chalcopyrite zinc silicon diphosphide [I-42d, #122], +1.5% biaxial strain in the (001) plane / MACE-MPA-0+D3(BJ) (machine-learned potential) / E_strain: 3.005 meV atom⁻¹ / mean biaxial stress (tension positive): 1.675 GPa
wurtzite CdS [P63mc], -0.75% uniaxial strain along [1-100] / optB86b-vdW / E_strain: 0.239 meV atom⁻¹ / uniaxial stress (tension positive): -0.321 GPa
Ga2Al2N3As [P3m1, #156], +3% biaxial strain in the (0001) plane, other dimensions held / PET-MAD-S 1.6 (machine-learned potential) / E_strain: 23.45 meV atom⁻¹ / mean biaxial stress (tension positive): 8.998 GPa
Cs2NaInI4 [P2/m, #10], +3% biaxial strain in the (001) plane / DFT (PBEsol) / E_strain: 3.207 meV atom⁻¹ / mean biaxial stress (tension positive): 0.371 GPa
B-vanadia, +1.5% biaxial strain in the (010) plane / r2SCAN meta-GGA / E_strain: 3.837 meV atom⁻¹ / mean biaxial stress (tension positive): 3.951 GPa
Cd3HgSTe3 [P3m1, #156], -1.5% uniaxial strain along [11-20], other dimensions held / DFT-LDA / E_strain: 1.627 meV atom⁻¹ / uniaxial stress (tension positive): -1.026 GPa
SnSiC [P-3m1, #164], +3% uniaxial strain along [1-100], other dimensions held / SevenNet-0 (machine-learned potential) / E_strain: 4.170 meV atom⁻¹ / uniaxial stress (tension positive): 2.242 GPa
rock salt lead(II) telluride, +1.5% uniaxial strain along [110] / r2SCAN meta-GGA / E_strain: 1.178 meV atom⁻¹ / uniaxial stress (tension positive): 0.725 GPa
InSn [P4/mmm, #123], +2% uniaxial strain along [100] / r2SCAN meta-GGA (remark: doubtful: the k-mesh, or the interpolation on it, may be too coarse) / E_strain: 2.520 meV atom⁻¹ / uniaxial stress (tension positive): 1.328 GPa
BeCdGeS3O [P1, #1], +1% biaxial strain in the (010) plane / MACE-MPA-0 (machine-learned potential) / E_strain: 1.199 meV atom⁻¹ / mean biaxial stress (tension positive): 0.996 GPa
Ga2B4As3Sb3 [P3m1], -1% biaxial strain in the (0001) plane / DFT (PBEsol) / E_strain: 2.640 meV atom⁻¹ / mean biaxial stress (tension positive): -2.312 GPa
MgMoN2 [P63/mmc], +1% uniaxial strain along [0001] / TM / E_strain: 1.433 meV atom⁻¹ / uniaxial stress (tension positive): 5.004 GPa
Ir5Al4Ge [P4/mmm, #123], +2% uniaxial strain along [110] / DFT (PBEsol) (remark: doubtful: the k-mesh, or the interpolation on it, may be too coarse) / E_strain: 2.916 meV atom⁻¹
beta-cuprous mercuric iodide [I-42m, #121], +3% uniaxial strain along [001] / DFT-LDA / E_strain: 1.465 meV atom⁻¹ / uniaxial stress (tension positive): 0.503 GPa
double perovskite strontium aluminum niobate, -1% biaxial strain in the (110) plane / DFT-LDA / E_strain: 3.187 meV atom⁻¹ / mean biaxial stress (tension positive): -4.186 GPa
RbCd4P2As [R-3m], +1.5% biaxial strain in the (0001) plane / MACE-MPA-0 (machine-learned potential) / E_strain: 3.039 meV atom⁻¹ / mean biaxial stress (tension positive): 1.185 GPa
K2AgSb [Cmcm], -1.5% uniaxial strain along [100] / WC / E_strain: 0.910 meV atom⁻¹ / uniaxial stress (tension positive): -0.603 GPa
Hg3ZnS2Te2 [Pmm2, #25], +2.4% biaxial strain in the (001) plane / r2SCAN meta-GGA / E_strain: 4.593 meV atom⁻¹ / mean biaxial stress (tension positive): 1.052 GPa
indium gallium zinc oxide [R3m, #160], -1% uniaxial strain along [0001] / PET-OMAD-S+D3(BJ) (machine-learned potential) / E_strain: 0.637 meV atom⁻¹ / uniaxial stress (tension positive): -1.781 GPa
LaPtSbO6 [P312, #149], -0.8% biaxial strain in the (0001) plane / DFT (PBEsol) / E_strain: 1.356 meV atom⁻¹ / mean biaxial stress (tension positive): -1.965 GPa
SnPbGe2Si8 [P1, #1], -1.2% biaxial strain in the (010) plane / DFT (PBEsol) / E_strain: 3.242 meV atom⁻¹ / mean biaxial stress (tension positive): -1.923 GPa
CsAuCdSe2 [Cmme], +0.75% biaxial strain in the (001) plane / r2SCAN meta-GGA / E_strain: 0.256 meV atom⁻¹ / mean biaxial stress (tension positive): 0.171 GPa
SrTiSb [I4/mmm, #139], +1% biaxial strain in the (110) plane / MACE-MPA-0 (machine-learned potential) / E_strain: 1.433 meV atom⁻¹ / mean biaxial stress (tension positive): 0.801 GPa
Si5C [P-6m2, #187], -2% uniaxial strain along [1-100] / MEAM (force field) / E_strain: 2.536 meV atom⁻¹ / uniaxial stress (tension positive): -4.258 GPa